Simulation summary

* AlAsCdSe (R3m), biaxially strained by -3% in the (0001) plane: PET-OMat-S (machine-learned potential) volume 25.1 Å3/atom